Simulation summary

crystal & system & method & remark & result \\
\hline
(101) face of alpha-cristobalite SiO$_2$ with 2.4 O-bound trimethylsilyl groups and 2.4 OH groups per square nanometre & N atom (in N2O; bonded to N, and to C of the surface; accepting an H bond from O) of reacted N2O (turned into CH3N2O (with CH3 from the slab, on Si)), θ = 0.61 nm⁻² & HSE06 ΔSCF on r2SCAN+rVV10 geometries & not checked against measurements; one of several forms of this termination; other products may be lower; less sure, as electrons probably drifted into a level that the hole pulls down & N 1s binding energy shift relative to N bonded to N in gas-phase N$_2$O -3.42 eV \\
β-Si$_3$N$_4$(0001) surface with 6.0 NH$_2$ and 6.0 NH groups per nm² & N atom (in AlCl2H5HfN3; bonded to 2 H and Hf) of the adsorbed product of the step Hf-N-H* + AlCl3 → Hf-N-AlCl2* + HCl (earlier: HfCl4 binds at N-H and loses Cl as HCl, then NH3 replaces the grafted group's Cl with NH2, releasing HCl (three times)), θ = 0.67 nm⁻² & r2SCAN ΔSCF on r2SCAN+rVV10 geometries & not checked against measurements; the product may have lower forms & N 1s chemical shift referenced to the nitrogen atom bonded to 3 H in the free NH$_3$ molecule -4.77 eV; N 1s initial-state shift vs. N bound to 3 H in NH$_3$(g) -2.14 eV; final-state term of ΔBE(N 1s) vs. gas-phase NH$_3$ (reference N bonded to 3 H) -2.63 eV \\
bare Ru(0001) slab & N atom (in C8H20N2Si; bonded to H, C and Si, and to Ru of the surface) of reacted SiH2(NHtBu)2 (split into C8H21N2Si (on Ru) and H (on Ru)), θ = 0.63 nm⁻² & RPBE ΔSCF on r2SCAN+rVV10 geometries & not checked against measurements; other products may be lower & core-level N 1s binding-energy shift (relative to N bonded to H, C and Si in gaseous SiH2(NHtBu)2, after adding the adsorbate-free surface's work function) -0.13 eV \\
hydroxylated monoclinic HfO2(-111), with 2.3 terminal OH and 2.3 bridging OH per nm² & N atom (in C8H21HfN2O; bonded to 2 C and Hf, and to Hf of the surface) of the adsorbed product of the step O-Hf(NEt2)3* + H2O → O-Hf(NEt2)2(OH)* + HNEt2 (earlier: Hf(NEt2)4 binds at O-H and loses NEt2 as HNEt2), coverage 0.76 per nm² & r2SCAN ΔSCF on r2SCAN+rVV10 geometries & not checked against measurements; the product may have lower forms & core-level N 1s binding-energy shift (relative to N bonded to 2 C and Hf in gaseous Hf(NEt2)4) 0.55 eV; initial-state part of the N 1s shift (relative to N bonded to 2 C and Hf in gaseous Hf(NEt2)4) 1.48 eV; final-state (screening) part of the N 1s shift (relative to N bonded to 2 C and Hf in gaseous Hf(NEt2)4) -0.93 eV \\